First-principles data

Task: estimate the rev-vdW-DF2 result for Rh(Me-amd) adsorbed on Rh(111) (Me-amd: N,N'-dimethylacetamidinate).
Answer: shortest bond from adsorbate Rh to surface Rh 2.42 Å, shortest bond from adsorbate N to surface Rh 2.06 Å, longest C-N bond length within the adsorbate 1.48 Å, C-C bond length within the adsorbate 1.51 Å and Rh-N bond length within the adsorbate 2.09 Å